Calculated properties

Task: estimate the LDA result for wurtzite magnesium sulfide (space group P63mc).
Answer: computed smallest direct gap 3.188 eV

In the lab, CdIn2Se4 (β) at ambient pressure shows a smallest direct gap of 1.49 eV (300 K, absorption).
Q: What does RPBE give for cadmium indium selenide (CdIn2Se4) (space group I-42m) (under 3 GPa pressure)?
A: The computed smallest direct gap is 0.888 eV.

Q: What does r2SCAN+rVV10 give for CoMgO3 (space group R-3)?
A: The V/N is 9.2 Å^3/atom.

When MgTiO3 (R-3) is measured, the band gap is 3.7 eV (298 K).
Q: What does HSE06 give for magnesium titanate (MgTiO3) (space group P4mm)?
A: The computed smallest direct gap is 4.940 eV.